Calculated properties

According to PET-OMAD-S (machine-learned potential), Zn4OTe3 in P-43m, no. 215 ((001) biaxial strain, ε = -1.5%) (remark: without LO-TO splitting) has a top optical phonon of 355 cm⁻¹.
At the DFT (PBEsol) level, NaPbIrH6 in P3m1, no. 156 shows a mean electron mass of 0.63 electron masses.
At the DFT (PBEsol) level, Ir2PdAl3 in P4/mmm shows a bulk modulus of 214 GPa.
According to GFN1-xTB (tight binding), ordered Sn0.25Si0.25Ge0.5 in P-4m2, no. 115 (pressure: 2 GPa) has a volume of 24.6 Å³ per atom.
According to PET-OMat-S (machine-learned potential), VNi in P4/mmm, no. 123 (remark: without LO-TO splitting) has a top optical phonon of 276 cm⁻¹.
At the DFT (r2SCAN) level, CaGeTe2 in P1, no. 1 shows a volume of 31.2 Å³ per atom.
According to PBEsol0, ordered Al0.5In0.5N in P-4m2, no. 115 has a calculated band gap of 2.90 eV. When Al0.5In0.5N (alloy, wurtzite, P63mc) is measured, the optical gap is 2.56 eV (film, sputtered on sapphire, degenerate n-type 10^20-10^21 cm-3, Burstein-Moss shifted).
At the SevenNet-l3i5 (machine-learned potential) level, MnNb2Rh3 in P4/mmm, no. 123 (remark: not the ground state; doubtful: it relaxed to a cell whose proportions differ from the given one's by over 8%) shows a bulk modulus of 162 GPa.
According to PET-MAD-S 1.6 (machine-learned potential), Sr2CuN2 in I4/mmm, no. 139 has an energy of formation of -0.56 eV per atom.
At the optB88-vdW level, Nb2Cu in Fmmm shows a density of states within about 0.2 eV of the Fermi level of 0.657 states/eV per atom and a mean Fermi velocity of 4.964 10⁵ m/s.
According to PBEsol+DMFT, TiAlNb2O8 in C222 has a largest lasting moment of a d shell in the paramagnet of 0.140 μB, a largest instantaneous moment of a d shell of 1.372 μB and a mass enhancement of the quasiparticles of 1.063.
According to DFT (r2SCAN), B2 IrAl in Pm-3m, no. 221 (+2.25% (110) biaxial strain, out-of-plane dimension fixed) has a lowest optical phonon at the zone centre (negative if imaginary) of 246.1 cm⁻¹.